rutile (titanium dioxide), Cu replacing Ti, charge -1, spin 1, about D2h symmetry, nucleus: Cu with 6 O at 1.99 Å, part of the defect and with the most spin / r²SCAN on HSE06 geometries (remark: not checked against measurements) / e²Qq/h for ⁶³Cu -14.3 MHz
alpha-Al2O3 [R-3c], Cu on Al's site, charge +1, spin 1/2, about C1 symmetry, nucleus: Cu with 6 O at 1.86 to 1.99 Å, part of the defect and with the most spin / HSE06 hybrid DFT (remark: not checked against measurements) / e²Qq/h for ⁶³Cu -55.4 MHz / asymmetry parameter of the electric-field-gradient (EFG) tensor 0.48
silicon, Zn-Cu pair (Zn_Si–Cu_i), charge 0, spin 1/2, about Cs symmetry, nucleus: Cu with 1 Zn at 2.32 Å and 7 Si at 2.52 to 2.89 Å, part of the defect, 2.53 Å from the atom with the most spin / HSE06 hybrid DFT (remark: not checked against measurements; the sign means little, as η is near 1) / e²Qq/h for ⁶³Cu -10.1 MHz / asymmetry parameter of the electric-field-gradient (EFG) tensor 0.94
bixbyite indium oxide [Ia-3], Cu replacing In, charge +1, spin 3/2, on the In site with 6 O at a mean 2.18 Å, about C1 symmetry, nucleus: Cu with 6 O at 1.99 to 2.08 Å, part of the defect and with the most spin / r²SCAN on HSE06 geometries (remark: not checked against measurements; the ground state is unsure) / e²Qq/h for ⁶³Cu 1.90 MHz
diamond (carbon), substitutional Cu, charge +1, spin 1, about C3v symmetry, nucleus: Cu with 7 C at 1.79 to 2.48 Å, part of the defect and with the most spin / DD-PBE0 on HSE06 geometries (remark: not checked against measurements) / e²Qq/h for ⁶³Cu -90.7 MHz
ordered Hf0.5Zr0.5O2 [Pc], Cu replacing Hf, polar orthorhombic phase, Hf and Zr in alternate (001) planes, charge +2, spin 3/2, about C1 symmetry, nucleus: Cu with 4 O at 1.80 to 1.87 Å, part of the defect, 2.78 Å from the atom with the most spin / PBEsol on HSE06 geometries (remark: not checked against measurements; a lower, rearranged state exists) / e²Qq/h for ⁶³Cu 69.6 MHz
m-zirconia, Cu replacing Zr, charge +1, spin 1, about C1 symmetry, nucleus: Cu with 4 O at 1.80 to 1.84 Å, part of the defect, 1.84 Å from the atom with the most spin / PBEsol on HSE06 geometries (remark: not checked against measurements; a lower, rearranged state exists) / e²Qq/h for ⁶³Cu 66.9 MHz
zinc-blende Si0.5Ge0.5, Cu replacing Si, an ordered alloy, charge 0, spin 1/2, about Cs symmetry, nucleus: Cu with 4 Ge at 2.33 to 2.39 Å, part of the defect, 2.39 Å from the atom with the most spin / DD-PBE0 on HSE06 geometries (remark: not checked against measurements; not the lowest state that a search found; not HSE06's ground state; probably depends on the cell's size; a mean over unlike nuclei or directions; sensitive to the k-mesh; rough, as it's sensitive to the k-mesh; the sign means little, as η is near 1) / e²Qq/h for ⁶³Cu 34.0 MHz
monoclinic hafnium oxide [P21/c], Cu interstitial defect, charge 0, spin 1/2, about C1 symmetry, nucleus: Cu with 4 O at 1.95 to 2.37 Å and 4 Hf at 2.57 to 2.74 Å, part of the defect and with the most spin / HSE06 hybrid DFT (remark: not checked against measurements; this charge is never the stable one) / e²Qq/h for ⁶³Cu -43.4 MHz / asymmetry parameter of the electric-field-gradient (EFG) tensor 0.23
tetragonal strontium titanate, Cu replacing Ti, charge -2, spin 1/2, about C1 symmetry, nucleus: Cu with 6 O at 1.98 to 2.11 Å, part of the defect and with the most spin / r²SCAN on HSE06 geometries (remark: not checked against measurements; some of the distortion may be the host's own) / e²Qq/h for ⁶³Cu -128 MHz
gallium nitride, Cu replacing Ga, charge -1, spin 1/2, about Cs symmetry, nucleus: Cu with 4 N at 1.96 to 2.05 Å, part of the defect and with the most spin / DD-PBE0 on HSE06 geometries (remark: not checked against measurements) / e²Qq/h for ⁶³Cu -139 MHz
monoclinic gallium oxide, Cu replacing Ga, charge -1, spin 1/2, on the Ga site with 6 O at a mean 2.00 Å, about C1 symmetry, nucleus: Cu with 6 O at 1.95 to 2.25 Å, part of the defect and with the most spin / DD-PBE0 on HSE06 geometries (remark: not checked against measurements) / e²Qq/h for ⁶³Cu -138 MHz